Calculated properties

Within DFT (PBE), Cu2InAlO4 [P-3m1] (+0.8% biaxial strain in the (0001) plane) (remark: doubtful) is found to have a directional harmonic mean hole mass ⟨1/m_h*⟩⁻¹ of 3.148 mₑ.
Within mBJ, lead nickel tungstate (Pb2NiWO6) [I4/m, no. 87] (remark: doubtful) is found to have a directional harmonic mean hole mass ⟨1/m_h*⟩⁻¹ of 1.074 mₑ.
Within rSCAN, β-quartz silicon dioxide (remark: doubtful) is found to have a directional harmonic mean hole mass ⟨1/m_h*⟩⁻¹ of 2.774 mₑ.
Within DFT (PBEsol), Pb2TiMnO6 [Fm-3m, no. 225] (remark: not the ground state; doubtful) is found to have a directional harmonic mean hole mass ⟨1/m_h*⟩⁻¹ of 1.311 mₑ.
Within r2SCAN+rVV10, Sc2TaVO8 [I-4, no. 82] (+1.5% equibiaxial strain in (001)) is found to have a directional harmonic mean hole mass ⟨1/m_h*⟩⁻¹ of 2.140 mₑ, an energy relative to the unstrained structure of 6.024 meV per atom and an average in-plane normal stress (+ tensile, − compressive) of 5.889 GPa.
Within PBE+D3(BJ), zirconium(IV) chloride (ZrCl4) [P2/c, no. 13] (-4.5% uniaxial strain parallel to [010]) (remark: doubtful) is found to have a directional harmonic mean hole mass ⟨1/m_h*⟩⁻¹ of 1.698 mₑ.
Within DFT (PBEsol), BaPbTi2O6 [Amm2, no. 38] (remark: doubtful) is found to have a directional harmonic mean hole mass ⟨1/m_h*⟩⁻¹ of 1.228 mₑ.
cubic yttrium(III) oxide [Ia-3, no. 206] (-3% equibiaxial strain in (001)) was studied in DFT (PBEsol) (remark: doubtful), where its directional harmonic mean hole mass ⟨1/m_h*⟩⁻¹ equals 1.823 mₑ.
HgCd3S2Se2 [Pmm2, no. 25] was studied in DFT (PBEsol) (remark: doubtful: the gap is so narrow that the bands may be inverted), where its directional harmonic mean hole mass ⟨1/m_h*⟩⁻¹ equals 0.114 mₑ.
Within DFT (PBEsol), copper aluminum telluride (CuAlTe2) [I-42d, no. 122] is found to have a directional harmonic mean hole mass ⟨1/m_h*⟩⁻¹ of 0.227 mₑ.
Within DFT (PBE), BaSrHf2O6 [P4/mmm, no. 123] (+2% uniaxial strain parallel to [001]) (remark: doubtful) is found to have a directional harmonic mean hole mass ⟨1/m_h*⟩⁻¹ of 1.242 mₑ.
Within DFT (PBEsol), smithsonite (ZnCO3) [R-3c] (+2.25% biaxial strain in the (0001) plane, other dimensions held) is found to have a directional harmonic mean hole mass ⟨1/m_h*⟩⁻¹ of 1.701 mₑ, an energy relative to the unstrained structure of 9.650 meV per atom and an average in-plane normal stress (+ tensile, − compressive) of 7.513 GPa.
YLuO3 [P3m1, no. 156] (-3% equibiaxial strain in (0001)) was studied in DFT (PBE), where its directional harmonic mean hole mass ⟨1/m_h*⟩⁻¹ equals 0.891 mₑ, its energy relative to the unstrained structure equals 23.27 meV per atom and its average in-plane normal stress (+ tensile, − compressive) equals -9.349 GPa.
SiGe3O8 [C2] (-2.4% biaxial strain in the (010) plane, other dimensions held) was studied in DFT (PBE), where its directional harmonic mean hole mass ⟨1/m_h*⟩⁻¹ equals 2.761 mₑ, its energy relative to the unstrained structure equals 3.382 meV per atom and its average in-plane normal stress (+ tensile, − compressive) equals -1.250 GPa.
cadmoselite (cadmium selenide) was studied in DFT (PBE), where its directional harmonic mean hole mass ⟨1/m_h*⟩⁻¹ equals 0.171 mₑ. Experiment gives it a hole mass of 0.6 m_e (density-of-states).
magnesium germanium nitride (MgGeN2) [R3m, no. 160] was studied in DFT (PBEsol) (remark: doubtful: the gap is so narrow that the bands may be inverted), where its directional harmonic mean hole mass ⟨1/m_h*⟩⁻¹ equals 0.290 mₑ.
Within revPBE, K2NaGaP2 [Ibam, no. 72] (-1.5% uniaxial strain parallel to [010]) (remark: doubtful) is found to have a directional harmonic mean hole mass ⟨1/m_h*⟩⁻¹ of 2.295 mₑ.
PSeS [C2/m, no. 12] was studied in vdW-DF-C09, where its directional harmonic mean hole mass ⟨1/m_h*⟩⁻¹ equals 0.283 mₑ.
GaAlN2 [P3m1, no. 156] was studied in DFT (PBE), where its directional harmonic mean hole mass ⟨1/m_h*⟩⁻¹ equals 0.723 mₑ.
Within DFT (r2SCAN), ZnGeCSe [I2_12_12_1, no. 24] is found to have a directional harmonic mean hole mass ⟨1/m_h*⟩⁻¹ of 0.201 mₑ.
HAlO2 [Pa-3] (+2.4% uniaxial strain along [001]) was studied in DFT (LDA), where its directional harmonic mean hole mass ⟨1/m_h*⟩⁻¹ equals 1.076 mₑ.
Cs3Cl2Br [Immm] (-2.4% uniaxial strain along [100]) was studied in vdW-DF-cx (remark: doubtful), where its directional harmonic mean hole mass ⟨1/m_h*⟩⁻¹ equals 1.637 mₑ.
LuScSi2O7 [C2/c, no. 15] was studied in DFT (PBEsol), where its directional harmonic mean hole mass ⟨1/m_h*⟩⁻¹ equals 2.912 mₑ.
Within DFT (PBEsol), Na3Li3CdBr8 [C2/m, no. 12] (-0.75% equibiaxial strain in (100)) (remark: doubtful) is found to have a directional harmonic mean hole mass ⟨1/m_h*⟩⁻¹ of 1.466 mₑ.